Calculated properties

| Formula | Case | Theory | Remark | Wave number (harmonic) [cm-1] |
|---|---|---|---|---|
| OH-terminated α-cristobalite SiO₂(101) with 4.9 single Si-OH groups per nm² | band of the bend of OH bonded to Si (mixed with the rock of CH3 bonded to N; the highest in wavenumber of 3 such; one mode per cell) at the reacting site after the step O-H* + HfCp(NMe2)3 → O-Hf(C5H5)(NMe2)2* + HNMe2, 1.6 nm² cell | rev-vdW-DF2 | such values missed their lab check in r2SCAN+rVV10; the product may have lower forms | 1177 |
| clean (100) face of silicon with p(2×2)-ordered buckled dimers | gain peak (mostly the antisymmetric C-H stretch of CH3 bonded to N; the lower in wavenumber of 2 such) in the infrared difference spectrum (after less before, reacting groups only, field normal to the surface, 20 cm-1 line width) of the step SiMe3(NMe2) → SiMe3* + NMe2*, 1.2 nm² cell | r2SCAN+rVV10 | the product may have lower forms | 2998 |